DFT results

HfZr3S2Se6 (Pm, No. 6), under uniaxial strain of -3% in the [010] direction | GFN1-xTB (tight binding) (remark: doubtful: it relaxed to a cell whose proportions differ from the given one's by over 8%) | total energy per atom referenced to zero strain 4.974 meV/atom | uniaxial tensile stress (negative in compression) -2.246 GPa
Pt6CoNiSi8 (Cm, No. 8), +3% isotropic strain within the (001) plane | LAK | N(E) within ~0.4 eV of E_F 0.268 states/eV per atom